First-principles data

scalar-relativistic ωB97M-V gives the Ti + Rh system (two neutral atoms in free space) (lowest electronic state found, relative to the separate atoms) (remark: not checked against measurements) an interaction energy (0.25 Å apart) of 10177.3 eV, an interaction energy (0.3 Å apart) of 6737.4 eV, an interaction energy (0.35 Å apart) of 4509.4 eV, an interaction energy (0.4 Å apart) of 3147.2 eV, an interaction energy (0.45 Å apart) of 2264.8 eV and an interaction energy (0.5 Å apart) of 1667.5 eV. scalar-relativistic r2SCAN gives an isolated pair of neutral La and Tl atoms (lowest electronic state found, relative to the separate atoms) (remark: not checked against measurements; r2SCAN's free La atom has a configuration that isn't the lowest in CCSD(T); lacks spin-orbit coupling, which matters here) an interaction energy (1.2 Å apart) of 155.8 eV, an interaction energy (1.3 Å apart) of 104.6 eV, an interaction energy (1.4 Å apart) of 71.48 eV, an interaction energy (1.5 Å apart) of 49.41 eV, an interaction energy (1.6 Å apart) of 34.30 eV and an interaction energy (1.8 Å apart) of 16.25 eV. scalar-relativistic LDA predicts that the Ca + Hf system (two neutral atoms in free space) (lowest electronic state found, relative to the separate atoms) (remark: not checked against measurements; lacks spin-orbit coupling, which matters here) has an interaction energy (1.6 Å apart) of 10.33 eV, an interaction energy (1.8 Å apart) of 3.927 eV, an interaction energy (2 Å apart) of 1.144 eV, an interaction energy (2.2 Å apart) of 0.109 eV, an interaction energy (2.4 Å apart) of -0.422 eV and an interaction energy (2.6 Å apart) of -0.894 eV. scalar-relativistic PBE0 gives an isolated pair of neutral C and Rb atoms (lowest electronic state found, relative to the separate atoms) (remark: not checked against measurements) an interaction energy (0.125 Å apart) of 10425.7 eV, an interaction energy (0.15 Å apart) of 7515.2 eV, an interaction energy (0.2 Å apart) of 4341.3 eV, an interaction energy (0.25 Å apart) of 2801.2 eV, an interaction energy (0.3 Å apart) of 1913.3 eV and an interaction energy (0.35 Å apart) of 1322.0 eV. scalar-relativistic MP2 gives the Fe + Co system (two neutral atoms in free space) (lowest electronic state found, relative to the separate atoms) (remark: not checked against measurements; less sure, as one determinant describes the pair poorly; far from CCSD(T), as second order isn't enough) an interaction energy (1.5 Å apart) of -0.994 eV. scalar-relativistic LDA predicts that a neutral Ba atom interacting with a second neutral Ba atom in vacuum (lowest electronic state found, relative to the separate atoms) (remark: not checked against measurements) has an interaction energy (1.4 Å apart) of 90.43 eV, an interaction energy (1.5 Å apart) of 65.16 eV, an interaction energy (1.6 Å apart) of 46.31 eV, an interaction energy (1.8 Å apart) of 23.69 eV, an interaction energy (2 Å apart) of 11.77 eV and an interaction energy (2.2 Å apart) of 5.604 eV. scalar-relativistic r2SCAN predicts that an isolated pair of neutral Co and Y atoms (lowest electronic state found, relative to the separate atoms) (remark: not checked against measurements; r2SCAN's free Co atom has a configuration that isn't the lowest in CCSD(T)) has an interaction energy (0.9 Å apart) of 166.8 eV, an interaction energy (1 Å apart) of 97.33 eV, an interaction energy (1.1 Å apart) of 57.02 eV, an interaction energy (1.2 Å apart) of 32.64 eV, an interaction energy (1.3 Å apart) of 17.66 eV and an interaction energy (1.4 Å apart) of 8.563 eV. scalar-relativistic PBE0 gives the Sb + La system (two neutral atoms in free space) (lowest electronic state found, relative to the separate atoms) (remark: not checked against measurements) an interaction energy (2.4 Å apart) of -1.988 eV and an interaction energy (2.6 Å apart) of -2.843 eV. scalar-relativistic Hartree-Fock gives an isolated pair of neutral Cl and Sc atoms (lowest electronic state found, relative to the separate atoms) (remark: not checked against measurements) an interaction energy (0.45 Å apart) of 1081.3 eV, an interaction energy (0.5 Å apart) of 815.4 eV, an interaction energy (0.6 Å apart) of 494.3 eV, an interaction energy (0.7 Å apart) of 320.5 eV, an interaction energy (0.8 Å apart) of 203.6 eV and an interaction energy (0.9 Å apart) of 128.9 eV. scalar-relativistic CCSD(T) predicts that the V + Cd system (two neutral atoms in free space) (lowest electronic state found, relative to the separate atoms) (remark: not checked against measurements) has an interaction energy (2.2 Å apart) of 1.213 eV, an interaction energy (2.4 Å apart) of 0.407 eV and an interaction energy (2.6 Å apart) of 0.087 eV. scalar-relativistic Hartree-Fock gives an isolated pair of neutral Zn and Sr atoms (lowest electronic state found, relative to the separate atoms) (remark: not checked against measurements) an interaction energy (0.6 Å apart) of 1036.3 eV, an interaction energy (0.7 Å apart) of 570.2 eV, an interaction energy (0.8 Å apart) of 329.1 eV, an interaction energy (0.9 Å apart) of 201.7 eV, an interaction energy (1 Å apart) of 129.8 eV and an interaction energy (1.1 Å apart) of 86.40 eV. scalar-relativistic CCSD(T) gives the Xe + Tl system (two neutral atoms in free space) (lowest electronic state found, relative to the separate atoms) (remark: not checked against measurements; less sure, as one determinant describes the pair poorly) an interaction energy (0.8 Å apart) of 957.0 eV. scalar-relativistic Hartree-Fock predicts that the Sb + Te system (two neutral atoms in free space) (lowest electronic state found, relative to the separate atoms) (remark: not checked against measurements) has an interaction energy (2.4 Å apart) of -0.246 eV. scalar-relativistic r2SCAN gives the Ga + Ta system (two neutral atoms in free space) (lowest electronic state found, relative to the separate atoms) (remark: not checked against measurements; lacks spin-orbit coupling, which matters here) an interaction energy (1.6 Å apart) of 10.90 eV, an interaction energy (1.8 Å apart) of 3.702 eV, an interaction energy (2 Å apart) of 0.308 eV, an interaction energy (2.2 Å apart) of -1.357 eV and an interaction energy (2.4 Å apart) of -1.963 eV. scalar-relativistic PBE0 predicts that a neutral Zr atom interacting with a second neutral Zr atom in vacuum (lowest electronic state found, relative to the separate atoms) (remark: not checked against measurements; the basis may hold a barely bound electron too tightly) has an interaction energy (0.35 Å apart) of 6588.7 eV. scalar-relativistic LDA predicts that an isolated pair of neutral Sc and Xe atoms (lowest electronic state found, relative to the separate atoms) (remark: not checked against measurements) has an interaction energy (3.25 Å apart) of -0.049 eV, an interaction energy (3.5 Å apart) of -0.072 eV and an interaction energy (3.75 Å apart) of -0.080 eV. scalar-relativistic Hartree-Fock predicts that the Si + Sn system (two neutral atoms in free space) (lowest electronic state found, relative to the separate atoms) (remark: not checked against measurements) has an interaction energy (2.2 Å apart) of -0.527 eV. scalar-relativistic MP2 gives the Se + Rb system (two neutral atoms in free space) (lowest electronic state found, relative to the separate atoms) (remark: not checked against measurements) an interaction energy (0.35 Å apart) of 5465.6 eV, an interaction energy (0.4 Å apart) of 3803.7 eV, an interaction energy (0.45 Å apart) of 2716.4 eV, an interaction energy (0.5 Å apart) of 2010.7 eV, an interaction energy (0.6 Å apart) of 1118.2 eV and an interaction energy (0.7 Å apart) of 631.7 eV. scalar-relativistic r2SCAN gives the H + Ag system (two neutral atoms in free space) (lowest electronic state found, relative to the separate atoms) (remark: not checked against measurements) an interaction energy (0.6 Å apart) of 56.40 eV, an interaction energy (0.7 Å apart) of 30.98 eV, an interaction energy (0.8 Å apart) of 17.07 eV, an interaction energy (0.9 Å apart) of 9.034 eV, an interaction energy (1 Å apart) of 4.225 eV and an interaction energy (1.1 Å apart) of 1.300 eV. scalar-relativistic PBE0 predicts that an isolated pair of neutral Cr and Xe atoms (lowest electronic state found, relative to the separate atoms) (remark: not checked against measurements) has an interaction energy (1.3 Å apart) of 54.52 eV, an interaction energy (1.4 Å apart) of 37.20 eV, an interaction energy (1.5 Å apart) of 25.65 eV, an interaction energy (1.6 Å apart) of 17.83 eV, an interaction energy (1.8 Å apart) of 8.798 eV and an interaction energy (2 Å apart) of 4.321 eV. scalar-relativistic CCSD(T) gives the C + Cd system (two neutral atoms in free space) (lowest electronic state found, relative to the separate atoms) (remark: not checked against measurements) an interaction energy (0.45 Å apart) of 822.1 eV, an interaction energy (0.5 Å apart) of 616.9 eV, an interaction energy (0.6 Å apart) of 346.8 eV, an interaction energy (0.7 Å apart) of 197.6 eV, an interaction energy (0.8 Å apart) of 116.7 eV and an interaction energy (0.9 Å apart) of 71.69 eV. scalar-relativistic CCSD(T) predicts that the Ru + Au system (two neutral atoms in free space) (lowest electronic state found, relative to the separate atoms) (remark: not checked against measurements) has an interaction energy (0.4 Å apart) of 7866.7 eV, an interaction energy (1 Å apart) of 262.9 eV, an interaction energy (1.1 Å apart) of 163.9 eV, an interaction energy (1.2 Å apart) of 104.0 eV, an interaction energy (1.3 Å apart) of 66.86 eV and an interaction energy (1.4 Å apart) of 42.76 eV. scalar-relativistic r2SCAN predicts that the Ni + I system (two neutral atoms in free space) (lowest electronic state found, relative to the separate atoms) (remark: not checked against measurements) has an interaction energy (2.2 Å apart) of -2.942 eV. scalar-relativistic Hartree-Fock predicts that the Cu + Sb system (two neutral atoms in free space) (lowest electronic state found, relative to the separate atoms) (remark: not checked against measurements) has an interaction energy (2.2 Å apart) of 0.278 eV. scalar-relativistic PBE0 gives the Ne + Sr system (two neutral atoms in free space) (lowest electronic state found, relative to the separate atoms) (remark: not checked against measurements) an interaction energy (1.1 Å apart) of 46.80 eV, an interaction energy (1.2 Å apart) of 32.33 eV, an interaction energy (1.3 Å apart) of 22.29 eV, an interaction energy (1.4 Å apart) of 15.24 eV, an interaction energy (1.5 Å apart) of 10.33 eV and an interaction energy (1.6 Å apart) of 6.962 eV. scalar-relativistic LDA gives the Mn + Co system (two neutral atoms in free space) (lowest electronic state found, relative to the separate atoms) (remark: not checked against measurements) an interaction energy (1.2 Å apart) of 15.02 eV, an interaction energy (1.3 Å apart) of 7.192 eV, an interaction energy (1.4 Å apart) of 2.558 eV, an interaction energy (1.5 Å apart) of -0.232 eV, an interaction energy (1.6 Å apart) of -1.694 eV and an interaction energy (1.8 Å apart) of -2.600 eV. scalar-relativistic CCSD(T) predicts that the Pd + Os system (two neutral atoms in free space) (lowest electronic state found, relative to the separate atoms) (remark: not checked against measurements; lacks spin-orbit coupling, which matters here) has an interaction energy (2 Å apart) of -0.302 eV and an interaction energy (2.2 Å apart) of -1.658 eV. scalar-relativistic MP2 gives the Sb + Ta system (two neutral atoms in free space) (lowest electronic state found, relative to the separate atoms) (remark: not checked against measurements; lacks spin-orbit coupling, which matters here) an interaction energy (1.8 Å apart) of 7.525 eV, an interaction energy (2 Å apart) of 0.384 eV, an interaction energy (2.2 Å apart) of -2.498 eV and an interaction energy (2.4 Å apart) of -3.236 eV. scalar-relativistic r2SCAN gives the Ar + Ni system (two neutral atoms in free space) (lowest electronic state found, relative to the separate atoms) (remark: not checked against measurements) an interaction energy (1.8 Å apart) of 1.536 eV, an interaction energy (2 Å apart) of 0.698 eV, an interaction energy (2.2 Å apart) of 0.280 eV, an interaction energy (2.4 Å apart) of 0.123 eV, an interaction energy (2.6 Å apart) of 0.058 eV and an interaction energy (2.8 Å apart) of 0.026 eV. scalar-relativistic MP2 predicts that the Li + Zn system (two neutral atoms in free space) (lowest electronic state found, relative to the separate atoms) (remark: not checked against measurements) has an interaction energy (1.3 Å apart) of 7.285 eV, an interaction energy (1.4 Å apart) of 5.421 eV, an interaction energy (1.5 Å apart) of 4.050 eV, an interaction energy (1.6 Å apart) of 3.036 eV, an interaction energy (1.8 Å apart) of 1.756 eV and an interaction energy (2 Å apart) of 0.918 eV. scalar-relativistic PBE0 predicts that the N + Cs system (two neutral atoms in free space) (lowest electronic state found, relative to the separate atoms) (remark: not checked against measurements) has an interaction energy (1.8 Å apart) of 0.630 eV, an interaction energy (2 Å apart) of -0.269 eV and an interaction energy (2.2 Å apart) of -1.019 eV. scalar-relativistic r2SCAN predicts that the V + Fe system (two neutral atoms in free space) (lowest electronic state found, relative to the separate atoms) (remark: not checked against measurements; r2SCAN's free V atom has a configuration that isn't the lowest in CCSD(T)) has an interaction energy (1.4 Å apart) of 0.994 eV, an interaction energy (1.5 Å apart) of -0.783 eV and an interaction energy (1.6 Å apart) of -1.510 eV.